r2SCAN+rVV10 predicts that orthorhombic In3Hg3Sc2 (space group Pmmm) has a bulk modulus K of 77 GPa.
r²SCAN predicts that orthorhombic PtSc (space group Pnma) has a theoretical VBM–CBM gap of 0.00 eV. When PtSc (CsCl type, Pm-3m) is measured, the band gap is 0 eV (a metal, no gap).
r2SCAN+rVV10 gives Gd(SH)S (space group P21/m) a largest atom-resolved magnetic moment of 6.97 μ_B, a μ_0M_s of 0.00 T and a ferromagnetic stabilization energy relative to the lowest competing magnetic order of -2 meV per magnetic atom.
GGA-PBEsol gives the (102) orthorhombic V3TaC surface (space group Pnma) a work function of 4.14 eV.
phonons alone in r2SCAN, at 300 K gives Sc5PS4 (space group Immm) an electron λ_mfp (300 K, r2SCAN) of 4.2 nm.
r2SCAN+rVV10 predicts that monoclinic Rb2Sn2NH3 (space group P2_1/c) has an enthalpy of formation of -0.39 eV atom⁻¹.
r2SCAN+rVV10, against HSE06's band edges predicts that the H(i) defect in monoclinic SiTeS (space group P2_1/c) has an energy separation between the deepest defect level and the nearest band edge of 1.33 eV, a defect donor level below the conduction band edge of 1.33 eV, an acceptor level above the VBM of 1.35 eV and a formation energy of H_i⁺ at the VBM of 0.50 eV.
r2SCAN+rVV10 predicts that the (101) surface of Ba3Pt4Sb4 (space group Immm) has a work function of 2.17 eV.
the study of doping limits (r2SCAN+rVV10, against HSE06's band edges) gives tetragonal GaNaTe2 (space group I4/mcm) a depth of the n-type pinning level below the bottom of the conduction band of -0.18 eV, an EF − EV at the p-type doping limit of -0.24 eV and a lower of the two doping limits, each measured into the gap from its band edge of -0.24 eV.
r2SCAN+rVV10 gives Pt3Bi4Te2 (space group P21) a shear modulus of 39 GPa and a Young's modulus E of 104 GPa.
r²SCAN predicts that cubic Rh7Mg4Ge6 (space group Im-3m) has a shear modulus of 59 GPa and a Young's modulus E of 157 GPa.
r²SCAN predicts that the (010) monoclinic Zr3Hf2N4 surface (space group C2/m) has a work function of 2.62 eV.
r2SCAN+rVV10 gives the (10-10) hexagonal Sn3Mg2O8 surface (space group P6_3mc) (remark: a learned potential puts a cut that couldn't be used 0.48 J/m² lower) an electron affinity (semilocal DFT) of 4.72 eV and a semilocal ionisation potential IP = E_vac − EV of 7.62 eV.
r2SCAN+D4 gives trigonal Er2SbCl2 (space group P-3m1) a volume per atom of 27.2 Å^3/atom.
r²SCAN predicts that the (105) orthorhombic Nb2TaC3 surface (space group Immm) has a surface energy per unit area of 1.99 J/m^2.
r2SCAN+rVV10 gives tetragonal TcPb31Se32 (space group I4/mmm) a largest atom-resolved magnetic moment of 3.63 μ_B, a μ_0M_s of 0.00 T and a ferromagnetic stabilization energy relative to the lowest competing magnetic order of -19 meV per magnetic atom.
r2SCAN+rVV10 gives rhombohedral SnInSe (space group R-3m) a bulk modulus K of 33 GPa.
r2SCAN+rVV10 gives triclinic VSe2Br2 (space group P-1) a theoretical min. direct gap of 1.31 eV.
r²SCAN gives the (100) tetragonal HfSeI surface (space group P4_2/mmc) a work function of 5.31 eV.
r2SCAN+rVV10 predicts that the (0001) rhombohedral AlSiS surface (space group R-3m) has a surface energy per unit area of 0.12 J/m^2.
r²SCAN gives the (31-3) monoclinic Cu4K2S3 surface (space group C2/m) (remark: perhaps lowered by a distortion) a surface energy per unit area of 0.36 J/m^2.
r2SCAN+rVV10 predicts that monoclinic ZrCuAgTe3 (space group C2/m) has a minimum anti-site pair energy of 0.31 eV.
r2SCAN+rVV10 predicts that the (001) tetragonal Sr5Ge3 surface (space group I4/mcm) has a surface energy per unit area of 0.84 J/m^2.
derived from HSE06, and from the study of self-trapping (r2SCAN, with the carrier's self-interaction removed), with any spin-orbit correction predicts that tetragonal Hf2Ba3O7 (space group I4/mmm) has a theoretical bandgap with any SOC correction, minus the depth of the hole polaron level of 3.71 eV.